{"formula": "hexagonal InGaO₃", "case": "bromine atom occupying an oxygen lattice site (Br_O) (3-fold site), substituted fraction x = 1/18", "experiment": "undoped InGaO3 (β-Ga2O3 type, C2/m): band gap = 3.3 eV (approximate)", "xc": "DFT-PBEsol", "calculated largest energy gap near the Fermi level [eV]": 0.882, "calculated energy gap between occupied and unoccupied states [eV]": 0.000}
{"formula": "Hf3Zr2S9Se", "sg": "P3m1", "xc": "HSE06+D3(BJ)", "calculated largest energy gap near the Fermi level [eV]": 1.154, "calculated energy gap between occupied and unoccupied states [eV]": 1.154}